First-principles data

* AlSCl, neutral S vacancy in a sheet, 36-atom cell: DFT-PBEsol (remark: doubtful) electron affinity 5.14 eV
* Y6CoBr10 [P-1], (001) face, 8.4 Å thin film: DFT-HSE06 surface energy 0.07 J/m²
* bismuth oxytelluride [I4/mmm], Bi-site Pt (Pt_{Bi}), site fraction 1/10: DFT-r2SCAN lattice constant a 3.962 Å, lattice constant c 13.77 Å, mean distance from the doped site to its 4 nearest neighbours 2.664 Å, change in volume per atom 6.271 %
* MgCdB4 [Pmmm]: LAK density of states within about 0.4 eV of the Fermi level 0.194 states/eV per atom
* CaLa2SnN [P2/m], C substituting for N, 1 in 6: r2SCAN+D3(BJ)-ATM substitution energy 2.67 eV
* IrCo3Ag3Cu [P-4m2], neutral Co vacancy (V_{Co}) (next to 4 Ag, 4 Co and 4 Cu), 32-atom simulation cell: PBEsol+DMFT largest lasting moment of a d shell in the paramagnet 1.724 μB, largest instantaneous moment of a d shell 1.910 μB
* Ba3Bi4O12 [Im-3], neutral Bi vacancy (V_{Bi}), 38-atom simulation cell: DFT-PBEsol density of states within about 0.4 eV of the Fermi level 0.622 states/eV per atom
* Ni2AgAl3 [P3m1]: optB88-vdW density of states within about 0.4 eV of the Fermi level 0.489 states/eV per atom
* HgAs2 [P-3m1], (11-20) face, 9.2 Å thin film: DFT-PBEsol electron affinity 4.15 eV
* AuCoS2 [P2/c]: DFT (LDA) (remark: doubtful: it includes the strain energy of another functional's geometry) energy of formation -0.42 eV per atom
* Y6Zn5Al [Cmmm]: DFT-r2SCAN lattice constant a 5.045 Å, lattice constant b 15.16 Å, lattice constant c 7.163 Å
* TiPd4Au3 [C2/m], Au-site Ni (Ni_{Au}) (next to 4 Au and 8 Pd), site fraction 1/12: DFT-PBEsol substitution energy 0.56 eV